Relaxed structures from a DFT study of P substituting for Si at the coincidence interface of C54 TiSi2(001) with Ti-terminated TiN(111)

They can include metastable forms and reference structures, such as a clean host or a free molecule. Learned potentials proposed many of the starting structures, and made any amorphous part.

A periodic cell (N57PSi83Ti118), relaxed in r2SCAN with the first 59 atoms held:
259
Lattice="11.873 4.1324 0 2.3153 12.3972 0 -0.4881 -0.3071 22.7451" pbc="T T T"
N 1.489 0.721 18.71
N 5.993 2.881 18.668
N 3.136 3.07 18.7
N 7.623 5.269 18.695
N 4.684 5.479 18.718
N 9.222 7.666 18.739
N 3.45 8.088 18.72
N 10.833 10.036 18.676
N 7.937 10.29 18.726
N 2.166 10.709 18.737
N 12.441 12.46 18.709
N 9.554 12.662 18.678
N 6.671 12.865 18.701
N 11.152 15.067 18.676
N 10.489 5.062 18.759
N 1.853 5.725 18.753
N 12.097 7.457 18.769
N 6.315 7.886 18.763
N 5.061 10.464 18.775
Ti 6.109 4.567 19.762
Ti 10.93 11.698 19.77
Ti 0.026 -0.016 19.913
Ti 4.564 2.109 19.883
Ti 1.655 2.391 19.912
Ti 8.968 4.285 19.94
Ti 7.717 6.919 19.888
Ti 4.81 7.104 19.927
Ti 12.232 9.164 19.925
Ti 9.324 9.356 19.869
Ti 3.497 9.743 19.923
Ti 8.077 11.992 19.931
Ti 5.141 12.143 19.874
Ti 12.467 14.15 19.894
Ti 9.672 14.332 19.906
Ti 3.227 4.673 19.955
Ti 10.572 6.721 20.025
Ti 1.941 7.447 19.95
Ti 6.492 9.552 20.028
Si 1.203 1.204 22.134
Si 3.486 2.709 22.093
Si 8.522 5.519 22.101
Si 6.182 6.657 22.086
Si 1.659 9.376 22.079
Si 10.833 9.557 22.088
Si 8.543 10.79 22.101
Si 3.856 11.013 22.117
Si 8.488 13.602 22.071
Si 10.798 15.091 22.109
Si 3.765 5.577 22.229
Si 1.316 6.602 22.236
Ti 6.071 3.892 22.257
Ti 1.279 3.96 22.319
Ti 10.782 3.991 22.339
Ti 3.899 8.213 22.34
Ti 8.494 8.15 22.325
Ti 6.212 12.269 22.303
Ti 10.915 12.4 22.256
Si 10.831 6.714 22.496
Si 6.184 9.599 22.482
Ti 5.416 2.252 1.525
Ti 12.551 14.646 1.533
Si 3.073 3.664 1.629
Si 7.854 3.652 1.591
Si 5.359 4.997 1.605
Ti 7.797 6.377 1.618
Si 3.029 9.099 1.639
Ti 10.175 10.512 1.601
Si 3.059 11.889 1.627
Si 7.84 11.864 1.65
Si 12.602 11.908 1.597
Si 5.344 13.263 1.595
Si 10.107 13.254 1.578
Ti 0.703 2.22 1.718
Si 10.124 5.021 1.69
Ti 3.042 6.379 1.683
Si 5.474 7.761 1.708
Si 10.168 7.768 1.724
Si 7.799 9.109 1.713
Si 12.494 9.117 1.681
Ti 5.387 10.533 1.703
Si 5.475 3.626 3.741
Si 10.203 11.928 3.736
Si 7.716 13.27 3.729
Si 12.481 13.271 3.735
Ti 10.132 14.649 3.747
Si 0.643 0.823 3.821
Ti 3.053 2.249 3.756
Si 0.708 3.644 3.796
Si 10.233 3.626 3.772
Si 3.018 4.985 3.79
Si 7.755 4.966 3.782
Ti 5.424 6.35 3.802
Ti 10.176 6.367 3.834
Si 7.825 7.746 3.811
Si 3.07 7.769 3.796
Si 5.386 9.116 3.807
Si 10.138 9.145 3.788
Ti 3.023 10.512 3.786
Ti 7.789 10.519 3.797
Ti 12.539 10.537 3.771
Si 5.434 11.936 3.797
Si 4.306 1.602 5.874
Si 1.832 2.892 5.898
Si 6.59 2.937 5.92
Ti 4.24 4.311 5.914
Ti 9.003 4.315 5.93
Si 1.875 5.709 5.89
Si 4.191 7.057 5.909
Ti 6.594 8.416 5.926
Ti 11.346 8.438 5.893
Ti 1.836 8.477 5.902
Si 4.245 9.839 5.913
Si 8.996 9.811 5.904
Si 6.553 11.174 5.897
Si 11.307 11.213 5.882
Ti 4.212 12.576 5.939
Ti 8.959 12.588 5.859
Si 11.375 13.98 5.89
Si 6.66 5.679 5.957
Si 11.423 5.69 5.962
Si 8.929 7.032 5.951
Si 13.66 15.328 5.957
Ti 1.885 4.292 7.994
Si 1.779 7.065 7.991
Si 11.302 7.093 8.044
Ti 4.211 8.447 8.025
Si 6.638 9.832 8.017
Si 11.336 9.847 7.975
Si 8.964 11.181 7.97
Ti 6.558 12.599 7.974
Si 9.003 13.929 7.991
Si 11.301 15.284 8.028
Si 1.924 1.564 8.094
Si 4.218 2.934 8.08
Si 4.237 5.725 8.059
Si 9.054 5.721 8.098
Si 6.543 7.044 8.101
Ti 8.962 8.444 8.088
Si 1.893 9.835 8.121
Si 4.179 11.164 8.069
Ti 11.33 12.583 8.075
Ti 6.611 4.298 8.199
Ti 11.402 4.31 8.164
Si 7.799 11.917 9.944
Si 12.464 9.062 9.95
Ti 0.588 2.268 10.134
Ti 5.592 2.263 10.105
Ti 2.869 6.309 10.098
Ti 10.156 10.476 10.112
Ti 5.485 10.554 10.125
Ti 7.739 6.189 10.177
Si 5.472 7.912 10.206
Si 3.014 8.934 10.241
Ti 12.44 14.789 10.18
Si 2.935 3.517 10.324
Si 10.102 7.855 10.335
Si 3.269 11.814 10.349
Si 5.576 13.321 10.302
P 7.772 3.606 10.375
Si 10.242 5.08 10.363
Si 5.09 5.175 10.382
Si 7.823 9.069 10.356
Si 12.465 11.998 10.356
Si 10.077 13.037 10.354
Ti 12.174 9.113 12.407
Ti 8.102 11.947 12.412
Ti 4.455 2.151 12.523
Ti 8.983 4.324 12.492
Ti 6.188 4.518 12.544
Ti 3.29 4.79 12.519
Ti 10.587 6.668 12.506
Ti 4.843 7.088 12.494
Ti 1.982 7.425 12.516
Ti 6.433 9.504 12.517
Ti 3.567 9.856 12.498
Ti 5.139 12.141 12.527
Ti 9.702 14.384 12.471
Ti -0.09 0.026 12.561
Ti 1.653 2.388 12.567
Ti 9.338 9.304 12.572
Ti 10.948 11.742 12.551
Ti 7.734 6.97 12.652
Ti 12.565 14.096 12.67
N 2.99 1.413 13.726
N 0.12 1.665 13.736
N 7.512 3.599 13.75
N 4.624 3.822 13.7
N 1.73 4.066 13.665
N 9.107 5.998 13.749
N 6.224 6.208 13.724
N 3.34 6.443 13.722
N 10.728 8.372 13.708
N 4.941 8.808 13.689
N 2.112 9.05 13.721
N 12.349 10.776 13.676
N 9.443 10.996 13.698
N 6.571 11.209 13.667
N 3.657 11.464 13.74
N 11.046 13.396 13.736
N 8.181 13.604 13.674
N 7.829 8.626 13.761
N 12.668 15.783 13.762
Ti 5.981 2.874 14.913
Ti 3.109 3.095 14.94
Ti 4.733 5.488 14.938
Ti 1.839 5.7 14.909
Ti 12.103 7.458 14.928
Ti 3.452 8.108 14.94
Ti 10.848 10.059 14.912
Ti 7.938 10.278 14.931
Ti 5.068 10.487 14.929
Ti 12.462 12.444 14.95
Ti 9.561 12.667 14.912
Ti 6.676 12.87 14.909
Ti 1.492 0.707 14.952
Ti 10.477 5.06 14.961
Ti 7.604 5.273 14.955
Ti 9.225 7.682 14.973
Ti 6.329 7.884 14.964
Ti 2.201 10.705 14.97
Ti 11.174 15.059 14.961
N -0.009 -0.01 16.238
N 4.486 2.145 16.196
N 1.606 2.381 16.223
N 8.992 4.339 16.227
N 6.098 4.545 16.205
N 3.215 4.768 16.208
N 10.61 6.724 16.231
N 7.723 6.944 16.233
N 4.832 7.157 16.224
N 1.961 7.373 16.216
N 12.219 9.117 16.209
N 9.332 9.331 16.218
N 6.446 9.546 16.229
N 3.577 9.764 16.233
N 10.941 11.719 16.199
N 8.055 11.94 16.201
N 5.187 12.152 16.215
N 12.567 14.119 16.227
N 9.673 14.325 16.201
Ti 2.985 1.427 17.487
Ti 0.115 1.661 17.527
Ti 7.49 3.607 17.463
Ti 4.592 3.825 17.468
Ti 1.724 4.047 17.512
Ti 9.104 5.998 17.519
Ti 6.208 6.22 17.487
Ti 3.339 6.425 17.503
Ti 10.727 8.387 17.507
Ti 7.817 8.602 17.526
Ti 4.952 8.83 17.531
Ti 2.058 9.042 17.502
Ti 12.335 10.779 17.473
Ti 9.439 10.982 17.461
Ti 6.562 11.205 17.51
Ti 3.684 11.435 17.498
Ti 11.061 13.392 17.472
Ti 8.185 13.604 17.469
Ti 12.685 15.79 17.519

A periodic cell (N57PSi83Ti118), relaxed in r2SCAN with the first 59 atoms held:
259
Lattice="11.873 4.1324 0 2.3153 12.3972 0 -0.4881 -0.3071 22.7451" pbc="T T T"
N 1.489 0.721 18.71
N 5.993 2.881 18.668
N 3.136 3.07 18.7
N 7.623 5.269 18.695
N 4.684 5.479 18.718
N 9.222 7.666 18.739
N 3.45 8.088 18.72
N 10.833 10.036 18.676
N 7.937 10.29 18.726
N 2.166 10.709 18.737
N 12.441 12.46 18.709
N 9.554 12.662 18.678
N 6.671 12.865 18.701
N 11.152 15.067 18.676
N 10.489 5.062 18.759
N 1.853 5.725 18.753
N 12.097 7.457 18.769
N 6.315 7.886 18.763
N 5.061 10.464 18.775
Ti 6.109 4.567 19.762
Ti 10.93 11.698 19.77
Ti 0.026 -0.016 19.913
Ti 4.564 2.109 19.883
Ti 1.655 2.391 19.912
Ti 8.968 4.285 19.94
Ti 7.717 6.919 19.888
Ti 4.81 7.104 19.927
Ti 12.232 9.164 19.925
Ti 9.324 9.356 19.869
Ti 3.497 9.743 19.923
Ti 8.077 11.992 19.931
Ti 5.141 12.143 19.874
Ti 12.467 14.15 19.894
Ti 9.672 14.332 19.906
Ti 3.227 4.673 19.955
Ti 10.572 6.721 20.025
Ti 1.941 7.447 19.95
Ti 6.492 9.552 20.028
Si 1.203 1.204 22.134
Si 3.486 2.709 22.093
Si 8.522 5.519 22.101
Si 6.182 6.657 22.086
Si 1.659 9.376 22.079
Si 10.833 9.557 22.088
Si 8.543 10.79 22.101
Si 3.856 11.013 22.117
Si 8.488 13.602 22.071
Si 10.798 15.091 22.109
Si 3.765 5.577 22.229
Si 1.316 6.602 22.236
Ti 6.071 3.892 22.257
Ti 1.279 3.96 22.319
Ti 10.782 3.991 22.339
Ti 3.899 8.213 22.34
Ti 8.494 8.15 22.325
Ti 6.212 12.269 22.303
Ti 10.915 12.4 22.256
Si 10.831 6.714 22.496
Si 6.184 9.599 22.482
Ti 5.422 2.26 1.525
Ti 12.557 14.653 1.532
Si 3.08 3.672 1.628
Si 7.861 3.66 1.591
Si 5.368 5.004 1.605
Ti 7.804 6.384 1.619
Si 3.035 9.109 1.641
Ti 10.184 10.52 1.601
Si 3.066 11.896 1.626
Si 7.847 11.873 1.649
Si 12.61 11.917 1.598
Si 5.351 13.271 1.596
Si 10.115 13.263 1.58
Ti 0.709 2.229 1.719
Si 10.13 5.029 1.689
Ti 3.05 6.388 1.684
Si 5.48 7.771 1.706
Si 10.174 7.777 1.723
Si 7.808 9.121 1.712
Si 12.502 9.125 1.682
Ti 5.395 10.543 1.703
Si 5.489 3.636 3.739
Si 10.22 11.938 3.736
Si 7.731 13.28 3.726
Si 12.493 13.284 3.741
Ti 10.149 14.658 3.749
Si 0.658 0.832 3.825
Ti 3.066 2.258 3.756
Si 10.25 3.636 3.769
Si 0.724 3.654 3.798
Si 3.031 4.994 3.789
Si 7.77 4.977 3.785
Ti 5.438 6.361 3.798
Ti 10.193 6.375 3.831
Si 3.085 7.78 3.795
Si 7.835 7.758 3.805
Si 5.402 9.127 3.808
Si 10.155 9.156 3.786
Ti 3.037 10.523 3.791
Ti 7.806 10.529 3.798
Ti 12.556 10.548 3.77
Si 5.447 11.944 3.799
Si 4.323 1.614 5.871
Si 1.848 2.903 5.9
Si 6.606 2.943 5.915
Ti 4.258 4.326 5.91
Ti 9.02 4.317 5.929
Si 1.896 5.729 5.89
Si 4.211 7.071 5.909
Si 8.954 7.06 5.935
Ti 6.616 8.432 5.929
Ti 1.858 8.493 5.901
Ti 11.366 8.453 5.896
Si 9.018 9.825 5.904
Si 4.265 9.853 5.915
Si 6.573 11.194 5.897
Si 11.328 11.227 5.88
Ti 4.229 12.591 5.944
Ti 8.978 12.603 5.855
Si 11.398 14.005 5.904
Si 6.676 5.7 5.953
Si 11.437 5.696 5.968
Si 13.676 15.35 5.964
Ti 1.906 4.312 7.99
Si 9.021 5.742 8.029
Si 1.818 7.088 7.994
Si 11.331 7.117 8.034
Ti 4.259 8.459 8.027
Si 6.677 9.856 8.014
Si 11.372 9.87 7.98
Si 8.997 11.204 7.962
Ti 6.577 12.618 7.976
Si 9.034 13.951 8.001
Si 1.932 1.58 8.109
Si 4.225 2.947 8.065
Si 4.272 5.738 8.058
Si 6.573 7.057 8.125
Ti 8.994 8.459 8.091
Si 1.919 9.848 8.1
Si 4.213 11.176 8.069
Ti 11.362 12.599 8.071
Si 11.284 15.308 8.093
Ti 6.612 4.323 8.153
Ti 11.403 4.34 8.213
Si 7.848 11.941 9.933
Si 12.514 9.08 9.961
Ti 0.55 2.263 10.139
Ti 5.56 2.257 10.098
Ti 2.92 6.332 10.101
Ti 10.19 10.543 10.111
Ti 5.532 10.574 10.12
Ti 7.908 6.251 10.176
Si 5.52 7.935 10.237
Si 3.049 8.965 10.216
Ti 12.605 14.842 10.183
Si 2.942 3.52 10.319
Si 7.793 3.554 10.325
Si 10.184 7.976 10.347
Si 10.15 13.153 10.337
Si 5.596 13.321 10.311
P 10.275 5.021 10.435
Si 5.162 5.147 10.361
Si 7.852 9.136 10.353
Si 3.351 11.808 10.366
Si 12.492 12.052 10.361
Ti 12.159 9.1 12.409
Ti 8.087 11.937 12.408
Ti 4.445 2.146 12.525
Ti 9.003 4.336 12.496
Ti 6.197 4.51 12.549
Ti 3.288 4.784 12.517
Ti 10.58 6.659 12.484
Ti 4.838 7.085 12.499
Ti 1.977 7.419 12.512
Ti 6.43 9.499 12.52
Ti 3.565 9.856 12.493
Ti 5.137 12.137 12.532
Ti 9.692 14.378 12.496
Ti -0.083 0.02 12.558
Ti 1.647 2.382 12.561
Ti 9.337 9.308 12.569
Ti 10.946 11.743 12.553
Ti 7.711 6.967 12.657
Ti 12.552 14.085 12.664
N 2.984 1.41 13.73
N 0.116 1.663 13.733
N 4.623 3.819 13.697
N 1.726 4.062 13.661
N 9.102 6.002 13.748
N 6.215 6.199 13.724
N 3.336 6.438 13.722
N 10.72 8.366 13.709
N 4.936 8.805 13.69
N 2.107 9.048 13.716
N 12.345 10.771 13.671
N 9.438 10.996 13.698
N 6.566 11.204 13.673
N 3.656 11.457 13.743
N 11.038 13.394 13.739
N 8.173 13.6 13.678
N 7.518 3.596 13.752
N 7.829 8.624 13.76
N 12.668 15.778 13.759
Ti 5.976 2.872 14.916
Ti 3.106 3.094 14.939
Ti 4.731 5.486 14.938
Ti 1.836 5.698 14.908
Ti 12.1 7.455 14.924
Ti 3.448 8.104 14.938
Ti 10.845 10.059 14.911
Ti 7.936 10.274 14.932
Ti 5.065 10.482 14.93
Ti 12.456 12.442 14.947
Ti 9.557 12.663 14.913
Ti 6.675 12.868 14.91
Ti 1.489 0.704 14.952
Ti 10.475 5.059 14.96
Ti 7.6 5.27 14.957
Ti 9.223 7.68 14.97
Ti 6.327 7.879 14.966
Ti 2.197 10.702 14.968
Ti 11.173 15.056 14.964
N -0.012 -0.011 16.237
N 4.483 2.144 16.197
N 1.603 2.38 16.222
N 8.992 4.338 16.227
N 6.096 4.544 16.206
N 3.212 4.766 16.208
N 10.609 6.723 16.23
N 7.722 6.943 16.234
N 4.828 7.156 16.225
N 1.958 7.371 16.215
N 12.217 9.115 16.207
N 9.33 9.329 16.217
N 6.444 9.544 16.23
N 3.575 9.762 16.231
N 10.94 11.716 16.2
N 8.052 11.937 16.203
N 5.185 12.15 16.216
N 12.566 14.117 16.227
N 9.672 14.324 16.202
Ti 2.984 1.427 17.487
Ti 0.114 1.66 17.527
Ti 7.49 3.607 17.464
Ti 4.591 3.825 17.469
Ti 1.723 4.046 17.512
Ti 9.104 5.998 17.519
Ti 6.207 6.219 17.487
Ti 3.338 6.423 17.503
Ti 10.726 8.386 17.505
Ti 7.817 8.601 17.526
Ti 4.951 8.829 17.531
Ti 2.058 9.041 17.501
Ti 12.334 10.778 17.473
Ti 9.438 10.982 17.461
Ti 6.561 11.205 17.51
Ti 3.683 11.434 17.498
Ti 11.061 13.391 17.472
Ti 8.184 13.603 17.471
Ti 12.685 15.79 17.519

A periodic cell (N57PSi83Ti118), relaxed in r2SCAN with the first 59 atoms held:
259
Lattice="11.873 4.1324 0 2.3153 12.3972 0 -0.4881 -0.3071 22.7451" pbc="T T T"
N 1.489 0.721 18.71
N 5.993 2.881 18.668
N 3.136 3.07 18.7
N 7.623 5.269 18.695
N 4.684 5.479 18.718
N 9.222 7.666 18.739
N 3.45 8.088 18.72
N 10.833 10.036 18.676
N 7.937 10.29 18.726
N 2.166 10.709 18.737
N 12.441 12.46 18.709
N 9.554 12.662 18.678
N 6.671 12.865 18.701
N 11.152 15.067 18.676
N 10.489 5.062 18.759
N 1.853 5.725 18.753
N 12.097 7.457 18.769
N 6.315 7.886 18.763
N 5.061 10.464 18.775
Ti 6.109 4.567 19.762
Ti 10.93 11.698 19.77
Ti 0.026 -0.016 19.913
Ti 4.564 2.109 19.883
Ti 1.655 2.391 19.912
Ti 8.968 4.285 19.94
Ti 7.717 6.919 19.888
Ti 4.81 7.104 19.927
Ti 12.232 9.164 19.925
Ti 9.324 9.356 19.869
Ti 3.497 9.743 19.923
Ti 8.077 11.992 19.931
Ti 5.141 12.143 19.874
Ti 12.467 14.15 19.894
Ti 9.672 14.332 19.906
Ti 3.227 4.673 19.955
Ti 10.572 6.721 20.025
Ti 1.941 7.447 19.95
Ti 6.492 9.552 20.028
Si 1.203 1.204 22.134
Si 3.486 2.709 22.093
Si 8.522 5.519 22.101
Si 6.182 6.657 22.086
Si 1.659 9.376 22.079
Si 10.833 9.557 22.088
Si 8.543 10.79 22.101
Si 3.856 11.013 22.117
Si 8.488 13.602 22.071
Si 10.798 15.091 22.109
Si 3.765 5.577 22.229
Si 1.316 6.602 22.236
Ti 6.071 3.892 22.257
Ti 1.279 3.96 22.319
Ti 10.782 3.991 22.339
Ti 3.899 8.213 22.34
Ti 8.494 8.15 22.325
Ti 6.212 12.269 22.303
Ti 10.915 12.4 22.256
Si 10.831 6.714 22.496
Si 6.184 9.599 22.482
Ti 5.421 2.258 1.524
Ti 12.555 14.649 1.533
Si 3.078 3.668 1.63
Si 7.859 3.657 1.591
Si 5.365 5 1.607
Ti 7.802 6.381 1.62
Si 3.034 9.103 1.637
Ti 10.18 10.515 1.599
Si 3.063 11.893 1.624
Si 7.845 11.864 1.645
Si 12.607 11.911 1.598
Si 5.35 13.268 1.596
Si 10.113 13.256 1.576
Ti 0.708 2.225 1.718
Si 10.128 5.026 1.69
Ti 3.048 6.38 1.687
Si 5.478 7.764 1.706
Si 10.172 7.772 1.724
Si 7.804 9.114 1.714
Si 12.498 9.123 1.68
Ti 5.392 10.538 1.702
Si 5.489 3.634 3.745
Si 10.215 11.931 3.733
Si 7.734 13.269 3.711
Si 12.489 13.277 3.739
Ti 10.146 14.65 3.741
Si 0.651 0.827 3.82
Ti 3.062 2.253 3.755
Si 10.242 3.631 3.772
Si 0.719 3.655 3.791
Si 3.034 4.984 3.801
Si 7.769 4.97 3.787
Ti 5.438 6.354 3.799
Ti 10.185 6.372 3.834
Si 3.078 7.775 3.792
Si 7.837 7.75 3.812
Si 5.398 9.12 3.803
Si 10.148 9.151 3.785
Ti 3.033 10.518 3.782
Ti 7.798 10.526 3.8
Ti 12.555 10.539 3.773
Si 5.443 11.942 3.798
Si 4.33 1.597 5.848
Ti 8.969 12.594 5.85
Si 1.809 2.888 5.888
Si 6.622 2.923 5.899
Ti 9.018 4.317 5.94
Si 1.887 5.706 5.901
Si 4.203 7.072 5.895
Ti 6.608 8.43 5.925
Ti 11.352 8.441 5.891
Ti 1.849 8.477 5.898
Si 9.01 9.817 5.902
Si 4.258 9.851 5.903
Si 6.564 11.186 5.906
Si 11.319 11.219 5.876
Ti 4.225 12.589 5.942
Si 11.393 13.998 5.902
Ti 4.257 4.301 5.953
Si 6.671 5.685 5.955
Si 11.43 5.693 5.965
Si 8.942 7.035 5.954
Si 13.674 15.336 5.952
P 4.216 2.927 8.029
Ti 1.944 4.27 8.003
Si 1.804 7.07 7.992
Si 11.309 7.104 8.043
Ti 4.238 8.46 8.011
Si 6.656 9.853 8.018
Si 11.338 9.857 7.966
Si 8.983 11.192 7.964
Ti 6.577 12.652 7.972
Si 9.095 13.917 7.997
Si 1.909 1.551 8.104
Ti 6.555 4.297 8.149
Si 9.031 5.706 8.112
Si 4.256 5.797 8.063
Si 6.554 7.058 8.093
Ti 8.97 8.453 8.091
Si 1.92 9.836 8.092
Si 4.204 11.169 8.064
Ti 11.362 12.585 8.073
Si 11.298 15.321 8.098
Ti 11.409 4.311 8.165
Si 12.457 9.054 9.928
Si 7.825 11.951 9.934
Ti 5.529 2.281 10.026
Ti 0.573 2.249 10.135
Ti 2.872 6.296 10.104
Ti 10.172 10.509 10.107
Ti 5.509 10.571 10.122
Ti 7.753 6.27 10.184
Si 5.491 7.935 10.204
Si 3.03 8.936 10.218
Ti 12.583 14.769 10.18
Si 7.837 3.57 10.32
Si 10.118 7.868 10.334
Si 3.297 11.818 10.341
Si 10.138 13.142 10.33
Si 5.563 13.33 10.315
Si 2.863 3.531 10.381
Si 10.169 5.056 10.363
Si 5.144 5.221 10.376
Si 7.834 9.118 10.351
Si 12.48 12.002 10.356
Ti 12.18 9.109 12.395
Ti 8.086 11.936 12.406
Ti 4.443 2.152 12.511
Ti 8.986 4.327 12.525
Ti 6.192 4.511 12.54
Ti 3.293 4.793 12.529
Ti 10.584 6.671 12.506
Ti 4.848 7.085 12.489
Ti 1.98 7.429 12.512
Ti 6.428 9.497 12.514
Ti 3.56 9.858 12.486
Ti 10.946 11.743 12.547
Ti 5.133 12.14 12.526
Ti 9.689 14.378 12.488
Ti -0.091 0.024 12.554
Ti 1.642 2.387 12.575
Ti 9.34 9.306 12.565
Ti 7.731 6.963 12.67
Ti 12.552 14.096 12.674
N 2.986 1.414 13.727
N 0.114 1.663 13.739
N 4.624 3.818 13.698
N 1.728 4.067 13.67
N 6.221 6.202 13.729
N 3.339 6.447 13.722
N 10.728 8.373 13.706
N 4.936 8.807 13.687
N 2.106 9.052 13.72
N 12.347 10.776 13.671
N 9.439 10.996 13.693
N 6.565 11.205 13.667
N 3.652 11.461 13.738
N 11.036 13.394 13.736
N 8.171 13.6 13.668
N 7.51 3.595 13.757
N 9.108 5.998 13.758
N 7.829 8.627 13.758
N 12.668 15.782 13.767
Ti 5.977 2.871 14.912
Ti 3.108 3.095 14.941
Ti 4.732 5.488 14.938
Ti 1.837 5.702 14.909
Ti 12.1 7.459 14.929
Ti 3.45 8.107 14.937
Ti 10.845 10.06 14.906
Ti 7.937 10.275 14.929
Ti 5.066 10.485 14.925
Ti 12.455 12.444 14.948
Ti 9.557 12.664 14.911
Ti 6.675 12.87 14.906
Ti 1.489 0.705 14.951
Ti 10.477 5.06 14.965
Ti 7.601 5.27 14.962
Ti 9.223 7.68 14.974
Ti 6.327 7.885 14.966
Ti 2.197 10.706 14.968
Ti 11.172 15.054 14.968
N -0.009 -0.011 16.24
N 4.483 2.143 16.196
N 1.604 2.381 16.223
N 8.991 4.338 16.231
N 6.095 4.544 16.207
N 3.213 4.768 16.207
N 10.61 6.724 16.234
N 7.722 6.944 16.235
N 4.83 7.158 16.224
N 1.959 7.374 16.214
N 12.218 9.118 16.208
N 9.331 9.331 16.217
N 6.444 9.546 16.229
N 3.576 9.764 16.231
N 10.939 11.718 16.198
N 8.051 11.938 16.201
N 5.185 12.15 16.214
N 12.566 14.118 16.229
N 9.67 14.323 16.203
Ti 2.984 1.427 17.487
Ti 0.115 1.661 17.528
Ti 7.489 3.607 17.465
Ti 4.591 3.825 17.469
Ti 1.724 4.047 17.513
Ti 9.104 5.999 17.522
Ti 6.207 6.22 17.488
Ti 3.338 6.424 17.503
Ti 10.726 8.387 17.506
Ti 7.817 8.603 17.526
Ti 4.951 8.83 17.531
Ti 2.058 9.042 17.501
Ti 12.334 10.779 17.472
Ti 9.438 10.982 17.46
Ti 6.561 11.205 17.509
Ti 3.684 11.435 17.498
Ti 11.06 13.391 17.473
Ti 8.184 13.602 17.47
Ti 12.685 15.79 17.52
